{"compound": "Ia-3 phase of In2O3 with scandium incorporated at 1.56% of its indium sites (4.8×10²⁰ dopants per cm³)", "system": "dopants neutral and periodically repeated, 6-fold coordinated by O, cell held at the undoped r2SCAN lattice, Wyckoff site symmetry 2", "method": "r2SCAN meta-GGA", "remark": "not checked against measurements; another form is close in energy, and other methods may prefer it", "average Sc nearest-neighbor distance [Å]": 2.148, "d_min(Sc–NN) [Å]": 2.095, "max. Sc NN distance [Å]": 2.205, "off-centre displacement of scandium [Å]": 0.00, "average first-shell distance around the replaced atom in the undoped lattice [Å]": 2.189, "direction-averaged linear strain of the lattice at zero stress [%]": -0.040}
{"compound": "Sc-doped InP (F-43m, 3.1×10²⁰ cm⁻³, 1.56% of In sites substituted)", "system": "ordered array of neutral impurities with -43m local symmetry, at the pure host's r2SCAN+rVV10 lattice parameters", "method": "r2SCAN meta-GGA", "remark": "not checked against measurements", "average Sc nearest-neighbor distance [Å]": 2.550, "off-centre displacement of scandium [Å]": 0.00, "average first-shell distance around the replaced atom in the undoped lattice [Å]": 2.549}